## Zr2CuAs4 in P-4m2
DFT (r2SCAN) results
elastic stiffness C11: 209 GPa
elastic stiffness C12: 82.5 GPa
elastic stiffness C13: 82.6 GPa
elastic stiffness C33: 136 GPa
elastic stiffness C44: 64.2 GPa
elastic stiffness C66: 75.4 GPa

## CuTh2(PO4)3 in C2/c
DFT (r2SCAN) results
elastic stiffness C46: -6.4 GPa

## NbNi4Rh in F-43m
DFT (r2SCAN) results
elastic stiffness C11: 403 GPa
elastic stiffness C12: 164 GPa
elastic stiffness C44: 129 GPa

## SrCuAgAs2 in P4/nmm
DFT (r2SCAN) results
remark: elastically unstable
elastic stiffness C11: 87.7 GPa
elastic stiffness C12: 63.4 GPa
elastic stiffness C13: 58.0 GPa
elastic stiffness C33: 113 GPa
elastic stiffness C44: -4.8 GPa
elastic stiffness C66: 27.2 GPa

## Sc3Te2Se in C2/m
DFT (r2SCAN) results
elastic stiffness C11: 115 GPa
elastic stiffness C12: 41.8 GPa
elastic stiffness C13: 53.7 GPa
elastic stiffness C22: 118 GPa
elastic stiffness C23: 52.8 GPa
elastic stiffness C33: 112 GPa

## MgB in R-3m
DFT (r2SCAN) results
elastic stiffness C11: 289 GPa
elastic stiffness C12: 30.2 GPa
elastic stiffness C13: 13.4 GPa
elastic stiffness C33: 185 GPa
elastic stiffness C44: 24.5 GPa
elastic stiffness C14: 3.8 GPa

## ZrTi2 in Cmcm
DFT (r2SCAN) results
remark: elastically unstable
elastic stiffness C44: 43.0 GPa
elastic stiffness C55: 42.7 GPa
elastic stiffness C66: -13.9 GPa

## Tb3ReO7 in Amm2
DFT (r2SCAN) results
elastic stiffness C44: 83.2 GPa
elastic stiffness C55: 61.3 GPa
elastic stiffness C66: 92.9 GPa

## SmAuSb2 in P4/nmm
r2SCAN+rVV10 results
elastic stiffness C11: 131 GPa
elastic stiffness C12: 59.7 GPa
elastic stiffness C13: 63.2 GPa
elastic stiffness C33: 97.4 GPa
elastic stiffness C44: 33.0 GPa
elastic stiffness C66: 46.4 GPa

## bromapatite (Ca5(PO4)3Br)
DFT (r2SCAN) results
elastic stiffness C11: 121 GPa
elastic stiffness C12: 31.5 GPa
elastic stiffness C13: 62.7 GPa
elastic stiffness C33: 177 GPa
elastic stiffness C44: 42.1 GPa

## TiPd2In2 in Pmmn
DFT (r2SCAN) results
elastic stiffness C11: 179 GPa
elastic stiffness C12: 71.4 GPa
elastic stiffness C13: 94.6 GPa
elastic stiffness C22: 183 GPa
elastic stiffness C23: 93.2 GPa
elastic stiffness C33: 175 GPa

## DyCu4Ag in F-43m
DFT (r2SCAN) results
elastic stiffness C11: 183 GPa
elastic stiffness C12: 91.7 GPa
elastic stiffness C44: 41.4 GPa